DFT results

formula & case & functional & remark & CBM weight on layer 2 from the bottom [%] & CBM weight on layer 3 from the bottom [%] \\
\hline
stack of MoSe2, MoSe2 and WSe2 (bottom to top) in AbA BcB CbC stacking & stacking listed bottom to top, anions in uppercase, layers strained to a common in-plane lattice constant & r²SCAN+rVV10 & not checked against measurements & 48 & 8 \\
single WS$_{2}$ layer (BcB) between a lower MoS$_{2}$ layer (AbA) and an upper MoS$_{2}$ layer (CbC) & stacking listed bottom to top, anions in uppercase, layers strained to a common in-plane lattice constant & HSE06 on r²SCAN+rVV10 geometries & not checked against measurements & 0.00 & 0.00 \\